First-principles data

Compound; Space group; System; Functional; Remark; Result
RbCaCl3; R3c; (11-20) surface, 11.3 Å film; DFT-PBEsol; -; electron affinity χ 2.19 eV
Sn2Si3C2Ge3; C2; Pb substituting for Sn, 1 in 6; DFT (r2SCAN); -; energy of substitution 0.69 eV
Al3Ga3NP3As2; Pm; -; DFT (r2SCAN); -; "reciprocal of the direction-averaged inverse hole effective mass 0.244 mₑ; excess enthalpy over a mechanical mixture of Pm Ga₆NP₃As₂ and Pm Al₆NP₃As₂ 13.29 meV atom⁻¹"
Pd8Au3; C2/m; (100) surface, 8.5 Å film; DFT-PBEsol; -; calculated band gap 0.00 eV
PdAuSnBi; P3m1; (11-20) surface, 4.3 Å film; SCAN+rVV10; doubtful: it includes the strain energy of another functional's geometry; surface formation energy 0.75 J/m^2
W₂Nb₂S₅Te₃; P3m1; point defect Ta_{Nb} (site 2 of 2), 1 in 6; DFT (r2SCAN); -; electronic density of states near the Fermi level (within about 0.4 eV) 0.448 states/eV per atom
intermetallic Zr₅In₃; -; (110) surface slab, about 8 Å thick ({101} on the underlying tetragonal axes); DFT (r2SCAN); -; electronic density of states near the Fermi level (within about 0.2 eV) 1.155 states/eV per atom
GeS; -; 2D sheet; hybrid DFT (HSE06); doubtful; electron affinity χ 3.77 eV